DFT results

Crystal, Symmetry, Case, Method, Remark, Result
NiHf2S4, Cm, electrons, r2SCAN with spin–orbit coupling, "The undoped crystal's own electrons and holes change the coefficient by 10 μV/K or more up to 10¹⁸ per cm³ at 300 K, up to 10¹⁹ at 600 K and up to 10²⁰ at 900 K, and the second set's often at heavier doping and lower temperature too. Those values hang on the gap, and on giving electrons and holes the same relaxation time. r2SCAN usually makes a gap too narrow. HSE06 gives these bands a gap of 0.88 eV", (S²σ/τ)_max at T = 300 K 17 ×10¹⁰ W/(m K² s); (S²σ/τ)_max at T = 600 K 37 ×10¹⁰ W/(m K² s); (S²σ/τ)_max at T = 900 K 61 ×10¹⁰ W/(m K² s)
MgNiF6, R-3, holes, r2SCAN+U with spin–orbit coupling, "The holes are so heavy that they may hop rather than move in bands, which the calculation assumes", S at carrier concentration 1e+18 cm⁻³ and T = 900 K 929 μV K⁻¹; S at carrier concentration 1e+19 cm⁻³ and T = 900 K 731 μV K⁻¹; S at carrier concentration 1e+20 cm⁻³ and T = 900 K 532 μV K⁻¹; S at carrier concentration 1e+21 cm⁻³ and T = 900 K 334 μV K⁻¹